| Crystal | Space group | System | Method | VBM depth below vacuum [eV] |
|---|---|---|---|---|
| TiSiO4 | Cmmm | (100) surface, 12.6 Å film | r2SCAN meta-GGA | 7.90 |